Calculated properties

| crystal | symmetry | system | lab value | method | remark | result |
|---|---|---|---|---|---|---|
| MgPb2SSe2 | P3m1 | (11-20) surface, 10.2 Å film | - | HSE06 | - | theoretical Eg^dir 2.071 eV |
| CaB2S4 | Cccm | - | - | PBE0 | - | theoretical maximum gap around the Fermi energy 4.022 eV; theoretical occupied-unoccupied gap 4.022 eV |
| Cs2Na3Br5 | C2/m | - | - | r2SCAN | - | conduction-band effective mass 0.37 m_0 |
| AgNiTi | No. 107 | Zn_Ni center, 1 in 9 | - | HSE06 | - | DOS within ~0.4 eV of EF 0.303 states/eV per atom |
| AgYSe2 | No. 164 | - | - | PBEsol | - | single-crystal elastic constant C13 46.10 GPa; single-crystal elastic constant C33 118.1 GPa; single-crystal elastic constant C44 14.54 GPa; Poisson's ratio (Hill) 0.353; polycrystalline longitudinal elastic wave velocity vl 3.894 km s⁻¹; speed of sound (shear waves, polycrystal) 1.856 km s⁻¹ |
| AlGa4Sb5 | No. 82 | - | Al0.2Ga0.8Sb (alloy, F-43m): band gap 0.94 eV (300 K, cast ingot, p-type 8.6e17 to 2.8e18 cm-3, optical) | HSE06 | - | theoretical Eg 1.12 eV |
| Ga5InPd4 | No. 8 | - | - | SevenNet-l3i5 (machine-learned potential) | - | arithmetic mean of the Voigt and Reuss shear moduli 14.78 GPa; VRH Young's modulus 42.22 GPa; highest Γ-point phonon frequency of the simulation cell 199.6 cm⁻¹; alloy formation enthalpy from the P-3m1 parent compounds Pd2In3 and Pd2Ga3 4.956 meV/atom; Poisson's ratio (Hill) 0.428; polycrystalline longitudinal elastic wave velocity vl 3.738 km s⁻¹ |
| Mo3Al2C | P4132 | Zr substituting for Mo, 1 in 12 | - | PBEsol | - | substitutional energy -0.91 eV |
| Cu6FeMnSc8 | No. 69 | - | - | PBEsol | - | DOS within ~0.4 eV of EF 0.919 states/eV per atom; spin polarization near EF -9.80 %; largest local spin magnetic moment μ_spin 0.453 Bohr magnetons; alloy formation enthalpy from the Pmmm parent compounds Sc4FeCu3 and Sc4MnCu3 1.803 meV/atom |
| In2Au3CuIr2Sc8 | No. 6 | - | - | r2SCAN | - | Cu–neighbour distance averaged over the 14 closest atoms 3.097 Å; Au–neighbour distance averaged over the 14 closest atoms 3.136 Å |
| Sr2Rh | - | (111) film, about 8 Å thick | - | r2SCAN | - | DOS within ~0.2 eV of EF 1.014 states/eV per atom |
| In3S4 | I41/amd | Cd substituting for In (6-fold site), 1 in 12 | - | rev-vdW-DF2 | - | DOS within ~0.4 eV of EF 0.274 states/eV per atom |
| Zn3Sr | No. 12 | - | - | r²SCAN+rVV10 | - | DOS within ~0.4 eV of EF 0.446 states/eV per atom |
| Ga5InTe4S2 | No. 8 | 2D sheet, 1 layer | - | rVV10 | - | cleavage energy 0.32 J/m² |
| orthorhombic BeSiN2 | No. 33 | Mn_Si center, 1 in 8 | - | PBEsol+SOC | - | net μ_spin per cell 2.998 Bohr magnetons; largest local spin magnetic moment μ_spin 2.561 Bohr magnetons; highest atom-resolved orbital moment mL in absolute value 0.030 Bohr magnetons |
| HfZr2MoN4 | P3m1 | - | - | r²SCAN+SOC | - | DOS within ~0.4 eV of EF 0.503 states/eV per atom |
| Al2Pt2Ba | No. 139 | - | - | WC | doubtful: it includes the strain energy of another functional's geometry | ΔEf -0.92 eV atom⁻¹ |
| Mg2GaAl2 | P2/m | - | - | PBEsol | - | DOS within ~0.2 eV of EF 0.392 states/eV per atom |
| PdPt4CrP | No. 123 | Ir_Pt center, 1 in 16 | - | PBEsol | - | substitutional energy 0.30 eV |
| Ti3Ge | No. 139 | - | - | r2SCAN | - | DOS within ~0.4 eV of EF 1.008 states/eV per atom |
| AuScCaTe3 | No. 11 | Mn_Sc center, 1 in 4 | - | HSE06 | doubtful: the moment doesn't fit the electron count, so bands are partly filled on this k-mesh | theoretical maximum gap around the Fermi energy 0.578 eV; theoretical occupied-unoccupied gap 0.000 eV; net μ_spin per cell 4.75 Bohr magnetons; largest local spin magnetic moment μ_spin 4.601 Bohr magnetons |
| TaK3SeTe3 | No. 160 | V_Ta^{0} center, 32-atom cell, from the pure elements | - | r2SCAN | - | defect formation energy 3.26 eV |
| A15 Mo3Ge | No. 223 | Re_Ge center, 1 in 8 | - | vdW-DF3-opt2 | doubtful: it includes the strain energy of another functional's geometry | substitutional energy 1.27 eV |
| FeBaN3 | No. 12 | - | - | WC | - | DOS within ~0.2 eV of EF 0.311 states/eV per atom; spin polarization near EF -51.35 %; largest local spin magnetic moment μ_spin 0.282 Bohr magnetons |